When tetragonal ordered Ga0.2Al0.8P (I-4) is calculated with PET-OMAD-S+D3(BJ) (machine-learned potential), the formation energy from the elements is -0.5 eV/atom. When monoclinic SnWO5 (Pm) is calculated with PBEsol, the formation energy from the elements is -1.9 eV/atom. When tetragonal YbZrWO6 (P4mm) is calculated with PBE, the formation energy from the elements is -2.8 eV/atom. We ran PBE on Sr2ZrTiO6 (P4mm) and found that its formation energy from the elements is -3.2 eV/atom. When WTaSeTe3 (P3m1) is calculated with vdW-DF2, the formation energy from the elements is -0.1 eV/atom. When Hg2Cd4Se5Te (P3m1) is calculated with r2SCAN, the formation energy from the elements is -0.6 eV/atom. We ran PBEsol on orthorhombic IrNiSi2 (Pmm2) (remark: doubtful: it includes the strain energy of another functional's geometry) and found that its formation energy from the elements is -0.6 eV/atom. We ran PBE on Ni2AgSn (Fm-3m) and found that its formation energy from the elements is 0.0 eV/atom. We ran LDA on tetragonal BaPbZr2O6 (P4/mmm) and found that its formation energy from the elements is -3.3 eV/atom. We ran PBE+D3(BJ) on rhombohedral LiAgF2 (R-3m) (remark: doubtful: it includes the strain energy of another functional's geometry) and found that its formation energy from the elements is -2.0 eV/atom. We ran MACE-MPA-0 (machine-learned potential) on monoclinic Mn2Rh2SbIn3 (Pm) and found that its formation energy from the elements is -0.1 eV/atom. We ran PBE on tetragonal Hf3ZrC2N2 (P4mm) and found that its formation energy from the elements is -1.4 eV/atom. When monoclinic Li4ZrCO6 (C2) is calculated with PBEsol, the formation energy from the elements is -2.2 eV/atom. We ran PBE on RbAgCuBr4 (P42/mmc) (remark: doubtful: it includes the strain energy of another functional's geometry) and found that its formation energy from the elements is -0.7 eV/atom. When tetragonal Au2Cu2InAg (I4mm) is calculated with PBEsol, the formation energy from the elements is 0.0 eV/atom. We ran SevenNet-0 (machine-learned potential) on Cu2PtNi (P3m1) and found that its formation energy from the elements is 0.0 eV/atom.